First-principles data

A surface Hf atom (bonded to 6 O, and to Co of the adsorbate; 1.1 Å below the adsorbate-free surface's top heavy atom) beside intact adsorbed CoCp(CO)2 on pristine monoclinic HfO2(-111) (0.76 nm⁻² coverage) was studied in r2SCAN ΔSCF on r2SCAN+rVV10 geometries (remark: its lab check passed, but had no case like this; its calibration, in a metal, may not carry over; less sure, as electrons probably drifted into a level that the hole pulls down; less sure for a transition metal in a compound), where its EB(Hf 4f7/2) (adsorbate-free surface E_vac = 0, calibrated to one experimental line) equals 21.57 eV.